First-principles data

TiMoTaC3 in C2/m; MS-PBEl (remark: doubtful: it includes the strain energy of another functional's geometry); heat of formation -0.5 eV atom⁻¹
Ba₄BiO₆ in R3̄c, +2.4% biaxial strain parallel to (101̄0); r2SCAN+D3(BJ)-ATM; calculated E_g 0.0 eV
KAg₃HfTe₄ in P4̄3m; PBEsol (remark: without LO-TO splitting); maximum zone-center phonon frequency (no LO-TO splitting) 214 cm⁻¹
RaPtCl₆ in R3̄m, -0.75% biaxial strain parallel to (0001); r2SCAN; cell volume per atom 26 Å³/atom
Ca2PbO4 in I4/mmm; PBEsol; directional harmonic mean hole mass ⟨1/m_h*⟩⁻¹ 1.304 m₀
Zr₂NiRu in Pmc2₁; MACE-MPA-0 (machine-learned potential); B_0 124 GPa
Sr4Au3Sb in I4/mmm, -1% biaxial strain in the (001) plane; r2SCAN; cell volume per atom 29 Å³/atom
SrGaSiH in P3m1, -2.4% biaxial strain parallel to (101̄0); HSE06; min. optical phonon freq. at Γ (imag. as negative) 133.9 cm⁻¹
Na₂AgAuTe₂ in Ama2; v2-sregTM (remark: doubtful: the gap is so narrow that the bands may be crossed or inverted); calculated E_g 0.0 eV
InGa₂TeSe₂, nanosheet, in-plane uniaxial ε = +2%, ⊥ shortest lattice translation; PBEsol; calculated direct gap E_g,dir 1.066 eV
vacancy-ordered double perovskite potassium hexachlorostannate in Fm3̄m, +1% biaxial strain parallel to (001); HSE06@PBE; calculated direct gap E_g,dir 3.772 eV
K₃Ba₆SbAs₂O₃ in C2/m; LDA; calculated E_g 0.3 eV
BiAs₂InSe₂Te₄ in Pm; LDA (remark: doubtful: the gap is so narrow that the bands may be crossed or inverted); calculated direct gap E_g,dir 0.136 eV
MgAg₂MnO₄ in P2/m, -2.25% biaxial strain parallel to (001); mBJ; calculated E_g 1.3 eV
palladium metaarsenate in P3̄1m, -1% biaxial strain parallel to (101̄0); optB88-vdW; calculated E_g 0.0 eV
Ir₃Si₄ in C2/m; vdW-DF2; calculated E_g 0.0 eV
V₆C₃B in R3; HSE06 (remark: doubtful: it includes the strain energy of another functional's geometry); heat of formation -0.6 eV atom⁻¹
ZnTiP₂O₈ in C2/m; HSE06; calculated E_g 3.9 eV
CaAg₂S₂ in I4₁/amd, same cell size and shape as SrAg₂S₂; HSE06; calculated direct gap E_g,dir 2.978 eV
calcium orthostannate in I4/mmm, under an applied pressure of 16 GPa; HSE06; single-crystal elastic constant C44 75.54 GPa; polycrystalline transverse sound velocity 4.268 km s⁻¹; Debye temperature from elastic wave velocities 612.3 K
Co₃PtNi₂ in P2/m; LDA; net magnetic moment μ 1.1 μ_B/atom
Cu₄IrNiAl₆ in P4mm; r2SCAN+rVV10; heat of formation -0.4 eV atom⁻¹
Au₈In in I4/mmm; PBEsol (remark: doubtful); DOS near E_F (about ±0.2 eV) 0.326 states/eV per atom
Ni3In in P63/mmc, -0.8% uniaxial strain along [0001]; r2SCAN; DOS near E_F (about ±0.2 eV) 0.826 states/eV per atom; spin polarization around the Fermi energy -59.66 %; largest on-site spin moment 0.318 μB; strain-induced change in total energy 0.583 meV/atom; uniaxial stress σ (positive in tension) -1.978 GPa